{"formula": "amorphous 1:3:6 indium-gallium-zinc oxide", "case": "H atom (of a hydroxyl; nearest O at 0.994 and 1.78 Å; its O has Zn at 1.94 Å (which has 3 O), Zn at 2.01 Å (4 O), Zn at 2.15 Å (4 O)) at interstitial H (charge +1; as a hydroxyl; nearest metals Zn at 2.4 Å, Zn at 2.5 Å, Zn at 2.5 Å, Zn at 2.6 Å and Ga at 2.8 Å)", "xc": "HSE06 on r²SCAN geometries", "remark": "such values missed their lab check, which had only other elements; a learned potential made the glass", "quadrupole coupling C_Q of ²H [MHz]": 0.211, "field-gradient asymmetry η": 0.04}
{"formula": "Al2O3", "sg": "R-3c, #167", "case": "corundum-type, under pure shear stress along [2-1-10] on (0001)", "xc": "r2SCAN meta-GGA", "distance between the Al-O neighbours that the load stretches most (at 17.5% shear strain) [Å]": 2.371, "distance between the Al-O neighbours that the load stretches most (at 19.2% shear strain) [Å]": 2.429, "distance between the Al-O neighbours that the load stretches most (at 21% shear strain) [Å]": 2.034}